First-principles data

the gas-phase reaction HfCpCl3 + Si(OH)3(Si(OH)3) → Hf(Si(OH)3)CpCl2 + SiCl(OH)3, second reactant: a molecular model of an oxygen vacancy, which is an Si-Si bond; surface modeled: silica
functional: ωB97M-V//ωB97X-D3(BJ)
remark: another of the model's groups binds in the highest saddle, which may lie too low
Eckart tunnelling correction κ for the highest-energy TS at 100 °C: 1
Eckart tunnelling correction κ for the highest-energy TS at 200 °C: 1
Eckart tunnelling correction κ for the highest-energy TS at 300 °C: 1
Eckart tunnelling correction κ for the highest-energy TS at 400 °C: 1

EtOH adsorbed on Mo(110), with half a layer of O in threefold hollows (2×1), coverage 0.89 per nm², intact
functional: RPA@PBEsol//r2SCAN+rVV10
remark: not checked against measurements
adsorption energy (negative if bound): -0.91 eV

Al3Ti (I4/mmm, no. 139), chemical (antisite) disorder, D022 structure, long-range order parameter 0.00, where 1 is ordered and 0 random
functional: DFT (PBEsol)
remark: a cell changed shape, which a film might not allow
electronic density of states at the Fermi energy, N(EF): 0.65 states/(eV atom)
total energy per atom referenced to the perfect lattice: 0.212 eV atom⁻¹

Cu2O(100) with 5.6 bridging OH/nm² (model of native copper oxide), reaction RuCpEt(CO)2 → Ru(C5H5)Et(CO)* + CO (RuCpEt(CO)2 = dicarbonyl(cyclopentadienyl)(ethyl)ruthenium), 1.43 nm² cell
functional: HSE06-D3(BJ)//r2SCAN+rVV10
remark: r2SCAN+rVV10 missed its lab check on barriers; a lower path may exist
ETS − EIS, with the adsorbed state as initial state (IS): 1.85 eV
apparent activation energy relative to the separated reactants: 0.93 eV